| Compound | Space group | Theory | Resistivity times mean free path along worst axis [×10⁻¹⁶ Ω m²] |
|---|---|---|---|
| Ni$_4$As | I4/m | DFT-r2SCAN | 7.98 |